Calculated properties

| Compound | Space group | Functional | Modulus of rigidity (G) [GPa] | Young's modulus [GPa] |
|---|---|---|---|---|
| Cs4NaSnWO3F9 | R3m, #160 | r²SCAN | 11 | 29 |
| cubic Laves phase CaNi2 | - | r²SCAN | 45 | 117 |
| Zn3Si2P2Se4 | I-42d, #122 | r²SCAN | 38 | 94 |
| Fe4CoAs3Se | Cm, #8 | r²SCAN | 24.7 | 66.9 |
| LiNd3CuHf(SO4)4(TeO3)4 | P1, #1 | r2SCAN+U | 24 | 61 |
| Mg2Zn16P6Se9 | C222, #21 | r2SCAN+rVV10 | 35 | 90 |
| Ca4YO4N | I4/m, #87 | r²SCAN | 88 | 212 |
| Co2Mn4O11 | P-1, #2 | r2SCAN+U | 138 | 342 |
| KAlO2 | R-3m, #166 | r²SCAN | 87 | 216 |
| CeMgSc4Nb6O24 | P-1, #2 | r²SCAN | 60 | 160 |
| Sc2Zr10Ga4C7Br | R-3m, #166 | GGA-PBEsol | 95 | 232 |
| LiHoTe2 | Fd-3m, #227 | r2SCAN+rVV10 | 24 | 59 |
| Th2Ir2O7 | Fd-3m, #227 | r²SCAN | 80 | 215 |
| LiReO3 | P2/c | r²SCAN | 82 | 206 |
| Hg8Cd15SnSe8S16 | P1 | r2SCAN+rVV10 | 13 | 36 |
| Ca2Zr4Ru3O2 | I4/mmm, #139 | r²SCAN | 70 | 181 |